Computed values

At the r²SCAN level, LiAuIn3Pb (space group No. 63) shows a volume of 24.8 Å³/atom.

At the r²SCAN+rVV10 level, HgZnIn2Ga2Sn2As2P6 (space group No. 1) shows a volume of 23.8 Å³/atom.

At the r²SCAN level, Hf2Te (space group C2/m) shows a volume of 24.1 Å³/atom.

At the r²SCAN+rVV10 level, Ge17Se2 (space group P21/m) shows a volume of 23.1 Å³/atom.

At the r²SCAN+rVV10 level, Ca4Ge2S3 (space group P-3m1) shows a volume of 22.7 Å³/atom.

According to r²SCAN, K5Sc6Zr12O12N12 (space group No. 12) has a volume of 13.2 Å³/atom.

At the B3LYP level, YCu3Al4O12 (space group No. 204) shows a volume of 9.2 Å³/atom.

According to r²SCAN+rVV10, Ba12In3O4 (space group No. 204) has a volume of 34.7 Å³/atom.